GGA-PBEsol predicts that trigonal Ni$_3$Au$_2$CuSn$_6$ (#162) has a mean atomic volume of 18.7 A^3/atom.

r²SCAN gives the (100) tetragonal Pt$_4$Pd$_3$Sb surface (#139) (7.9 Å film) a surface energy of 1.60 J/m².

HSE predicts that orthorhombic Hf$_2$TaTiO$_8$ (#21) (remark: doubtful: the run may have ended in a false, metastable or unconverged electronic or spin state) has a calculated band gap of 1.50 eV.

HSEsol gives the (100) tetragonal LaRuNAs surface (#129) (6.1 Å film) (remark: doubtful: it includes the strain energy of another functional's geometry) a surface energy of 1.63 J/m².

r²SCAN gives the (110) tetragonal Sr$_2$Ca surface (#139) (11.6 Å film) an average nearest-neighbor distance of 3.999 Å, a film thickness (nucleus to nucleus) of 8.974 Å and a shortest nearest-neighbor distance of 3.926 Å.

optB88-vdW predicts that the (001) surface of SnGe3 (Cmcm) (8.3 Å film, hydrogen-capped) has a calculated band gap of 0.53 eV.

LDA predicts that Pt-site Au (site 4 of 4) in tetragonal Pt$_9$CuSn$_2$ (#123) (1 in 18) (remark: doubtful: it includes the strain energy of another functional's geometry) has a substitution energy of 0.26 eV.

HSE predicts that the (100) surface of Mg2V3O8 (C2/m) (4.9 Å film) has a maximum local spin moment of 0.839 μ_B.

r2SCAN+D4 predicts that monoclinic CuF$_3$ (#12) has a maximum local spin moment of 1.204 μ_B.

LDA predicts that a 2D sheet of ZrTe$_3$ (remark: doubtful) has a workfunction of 5.09 eV.

GGA-PBEsol gives the (110) C54 TiGe$_2$ surface (#70) (6.5 Å film) a DOS near E$_F$ (about ±0.2 eV) of 0.560 states/eV per atom.

r2SCAN+D3(BJ) gives monoclinic InSbS$_3$ (#8) a unit-cell edge length a of 6.671 Å, a length of lattice vector b of 3.850 Å, a cell parameter along the c axis of 9.108 Å, a density of 4.724 g/cc, an average nearest-neighbor distance of 2.626 Å and an average distance between S and its 3 nearest neighbours of 2.656 Å.